DFT results

TiN(100) (clean surface), tricarbonyl(2,3-dimethylbutadiene)ruthenium adsorbed on a full inhibitor layer of trimethoxy(propyl)silane (bound by Si(nPr)(OMe)3 → SiC5H13O2* + CH3O*; 1.7 per nm²), less one molecule per cell,, simulation cell cross-section 1.78 nm²
functional: r²SCAN+rVV10
closest O···Ti contact, O of the molecule to Ti of the surface: 2.14 Å
closest C···Ti contact, C of the molecule to Ti of the surface: 2.14 Å
Ru height of the precursor above the pristine layer's top heavy atom: -1.1 Å
net Bader charge of the adsorbed molecule: -1.17 e

amorphous TiO2 with 4.1 OH per nm², H2O adsorbed on a full inhibitor layer of 3-hexyne (bound by hexyne + H* → C6H11*; 2.7 per nm²), 1.46 nm² cell
functional: r²SCAN+rVV10
remark: one patch of a glass that a learned potential made
closest O···Ti contact, O of the molecule to Ti of the surface: 2.21 Å
net Bader charge of the adsorbed molecule: 0.01 e